Calculated properties

Zr2BN (R-3m), spin-restricted by DFT (r2SCAN) => formation energy -1.29 eV/atom
Ca2La3Ge3 (P6_3/mcm) by DFT (r2SCAN) => formation energy -0.84 eV/atom